{"compound": "MgVO2", "space_group": "Fd-3m", "method": "r2SCAN+U", "K0 [GPa]": 176}
{"compound": "C4NYZr4", "space_group": "I4/mmm", "method": "PBEsol", "calculated density [g/cc]": 6.58, "decomposition energy (negative if stable) [meV/atom]": 42, "DOS at EF [per eV per atom]": 0.12}
{"compound": "LaN5Zr3(130) surface", "space_group": "Cmcm", "method": "r2SCAN", "surface formation energy [J m-2]": 1.26}
{"compound": "HfPt6Y(01-12) surface", "space_group": "R-3m", "method": "r2SCAN", "electron work function [eV]": 4.77}
{"compound": "As26Ga26SbTl", "space_group": "F-43m", "method": "PBEsol", "calculated density [g/cc]": 5.44, "decomposition energy (negative if stable) [meV/atom]": 21}
{"compound": "Au2GaInO4", "space_group": "P-3m1", "method": "HSE06", "mean atomic volume [Å3/atom]": 13.4}
{"compound": "B2Co3Zr", "space_group": "R-3m", "method": "r2SCAN", "net spin moment [μB/atom]": 0.00}
{"compound": "Dy2Pt2O7", "space_group": "Fd-3m", "method": "r2SCAN", "remark": "4f levels left out", "theoretical bandgap energy [eV]": 1.79}
{"compound": "Mg2SbI", "space_group": "I-42d", "method": "r2SCAN+rVV10", "K0 [GPa]": 27}
{"compound": "Co2HfTa3(101) surface", "space_group": "Fmm2", "system": "spin polarization neglected", "method": "r2SCAN", "surface formation energy [J m-2]": 2.77}
{"compound": "Ag7CdIn7MnSe4Te12", "space_group": "P1", "method": "r2SCAN+rVV10", "calculated density [g/cc]": 5.83, "decomposition energy (negative if stable) [meV/atom]": 34, "cohesive energy [eV atom⁻¹]": 3.08}
{"compound": "As2BaO16Sr5V2(010) surface", "space_group": "P-1", "method": "band alignment (HSE06, as a correction to r2SCAN)", "remark": "about 1.5 eV more on a face of like energy", "minimum carrier injection barrier from GaN at the lowest-energy surface in HSE06 [eV]": -0.68}
{"compound": "GeSe4Si", "space_group": "P21", "method": "r2SCAN+D4", "mean atomic volume [Å3/atom]": 27.6}
{"compound": "N2SrZr", "space_group": "P63/mmc", "method": "r2SCAN", "mean atomic volume [Å3/atom]": 14.5}
{"compound": "SeSi5Zr4", "space_group": "Cmcm", "method": "r2SCAN", "calculated density [g/cc]": 5.47, "decomposition energy (negative if stable) [meV/atom]": 67, "cohesive energy [eV atom⁻¹]": 5.75, "DOS at EF [per eV per atom]": 0.29}
{"compound": "Cu2HfS3", "space_group": "P31c", "system": "element: Cu, temperature: 600, vacancies: 0", "method": "PET-MAD corrected by r2SCAN, by classical dynamics", "log Cu tracer diffusivity (or upper bound) in the defect-free crystal at 600 K [log₁₀ of cm²/s]": -7.62, "log10 partial ionic conductivity of copper at 600 K with no defects introduced (DFT-corrected force-field MD, value or upper bound) [S/cm]": -3.25}